InAl$_{2}$SbAs$_{2}$ (No. 44), (1 0 0) surface plane, t$_{film}$ = 10.5 Å by r2SCAN+rVV10 (remark: doubtful: it includes the strain energy of another functional's geometry) -> surface energy 0.74 J/m2
GaY$_{2}$N$_{3}$ (No. 156), neutral yttrium-site vacancy (site 1 of 4), cell size N$_{atoms}$ = 36 by DFT-PBEsol -> calculated widest gap near the Fermi level 0.525 eV, calculated gap between filled and empty levels 0.000 eV
α-LiAlO$_{2}$, (11$\bar{2}$0) surface plane, t$_{film}$ = 8.4 Å by DFT-PBEsol -> electron affinity 2.30 eV
NiSi (Pmmn), (010) surface, 9.8 Å film by SevenNet-l3i5 (machine-learned potential) (remark: doubtful) -> surface energy 1.54 J/m2
InAs, (110) film, approximately 9 Å thick, with N on the outermost As sites by DFT-PBEsol -> mean distance to the nearest neighbour 2.289 Å, height between the outermost atoms 5.248 Å, distance from a replaced site to the nearest atom of the rest of the film 2.115 Å
FeCoNi (No. 44), (0 1 0) surface plane, t$_{film}$ = 7.0 Å by DFT (LDA) -> density of states within about 0.2 eV of the Fermi level 1.403 states/eV per atom, spin polarisation near the Fermi level -43.06 %, largest spin moment on one atom 2.587 μB
PdNi (No. 166), (10$\bar{1}$0) surface plane, t$_{film}$ = 6.1 Å by DFT-r2SCAN -> work function 4.75 eV
diamond-cubic Ge (Fd-3m), (001) surface, 13.0 Å film, hydrogen-capped by DFT-HSE06 -> ionization energy 4.99 eV
Ge$_{4}$Si$_{3}$C (No. 8) by DFT-PBEsol -> formation energy 0.27 eV/atom
rock-salt YSb (No. 225), (0 0 1) surface plane, t$_{film}$ = 18.6 Å by DFT (LDA) (remark: doubtful: it includes the strain energy of another functional's geometry) -> surface energy 0.72 J/m2
AlOCl (Pmmn), sheet, 3 layers by PBE+D3(BJ) -> mean distance to the nearest neighbour 2.013 Å, height between the outermost atoms 20.75 Å, mean spacing of the layers 7.865 Å
ordered CdS$_{0.2}$Se$_{0.8}$ (No. 8), antimony replacing cadmium (site 2 of 5), 1/15 substitution by WC (remark: doubtful: the moment doesn't fit the electron count, so bands are partly filled on this k-mesh) -> calculated widest gap near the Fermi level 0.592 eV, calculated gap between filled and empty levels 0.000 eV